[r2SCAN] cubic TiRhPtCu in F4̄3m, cubic: Fermi-level density of states g(E_F) in the presence of SOC = 0.28 per eV per atom, spin-orbit-corrected cohesive energy E_coh = 5.41 eV per atom
[r2SCAN] tetragonal Cu₄Au₂Zn in I4/mmm, tetragonal: abs. cross section per particle volume (small sphere in water, 400–700 nm) = 25 μm²/μm³, abs. cross section per particle volume (small sphere in water, 700–1350 nm) = 2.2 μm²/μm³
[r²SCAN+rVV10 shifted to the HSE06 gap] SiP in R3m: refractive index for 589 nm light polarised normal to the c axis = 3.37, index of refraction along c at a wavelength of 589 nm = 3.12
[r2SCAN] RhPt3 in Pmmm: mean atomic spin moment of rhodium including its induced spin density = 0.98 μB